{"compound": "Al/Co-terminated CoAl(110) with adsorbed CH₃N(CH₂)CH₂CN(CH)CH₃", "method": "r2SCAN+rVV10//rev-vdW-DF2", "remark": "the same calculation in rev-vdW-DF2 missed its lab check; the slab's lower magnetic state isn't used", "formation energy relative to CH₄(g), NH₃(g) and H₂(g) [eV]": 6.49}
{"compound": "adsorbed SiH₂Cl on Ir(111)", "method": "RPBE//rev-vdW-DF2", "remark": "the same calculation in rev-vdW-DF2 missed its lab check", "formation energy relative to SiH₄(g), HCl(g) and H₂(g) [eV]": -1.49}
{"compound": "atomic H coadsorbed with 6.0 preadsorbed CO per nm² on Rh(111)", "system": "simulation cell of 1.01 nm² in the surface plane", "method": "RPBE//rev-vdW-DF2", "remark": "the same calculation in rev-vdW-DF2 missed its lab check on clean surfaces", "E_f [reference species: H₂(g)] [eV]": -0.35, "shift in adsorption energy vs. the clean surface (positive if weaker) [eV]": 0.02}
{"compound": "atomic O adsorbed on Mo(110) precovered with 10.7 CO per nm²", "system": "1.12 nm² cell", "method": "optB88-vdW//rev-vdW-DF2", "remark": "the same calculation in rev-vdW-DF2 missed its lab check on clean surfaces", "formation energy ΔE_f with respect to gaseous H₂O and H₂ [eV]": -1.03, "shift in adsorption energy vs. the clean surface (positive if weaker) [eV]": 0.88}
{"compound": "interstitial O in amorphous InGaZnO4", "system": "at a site where it rests at charge 0 as a peroxide ion, with O bonded to Ga at 1.91 Å, In at 2.13 Å, and O bonded to In at 2.19 Å, In at 2.33 Å, Fermi level at the conduction band minimum, against ½O2", "method": "DD-PBE0", "remark": "a learned potential made the glass; not checked against measurements, and a related check on crystals missed; one site in one model; includes a lasting rearrangement of the glass", "defect formation energy, q = -2 [eV]": -1.90}
{"compound": "Ru(dmbd)(CO)2 adsorbed on Ru(10-11)", "system": "dmbd: 2,3-dimethylbutadiene", "method": "RPBE//rev-vdW-DF2", "remark": "the same calculation in rev-vdW-DF2 missed its lab check", "E_form using solid Ru and CH₄, H₂O and H₂ gases as references [eV]": 8.76}
{"compound": "CH₃C(CH₃)NCCH₂ surface species on a NiSi₂(111) slab with silicon termination", "method": "optB88-vdW//rev-vdW-DF2", "remark": "the same calculation in rev-vdW-DF2 missed its lab check", "formation energy relative to CH₄(g), NH₃(g) and H₂(g) [eV]": 4.64}
{"compound": "P2 adsorbed on Si-terminated TaSi2(10-12)", "method": "optB88-vdW//rev-vdW-DF2", "remark": "the same calculation in rev-vdW-DF2 missed its lab check; the surface itself rearranges", "formation energy ΔE_f with respect to gaseous PH₃ and H₂ [eV]": -2.63}